1. Y2CoGa8 (No. 123), neutral Ga vacancy defect (site 2 of 3), 33-atom host supercell, chemical potentials taken from the elemental phases: SevenNet-0 (machine-learned potential) energy of formation 0.8 eV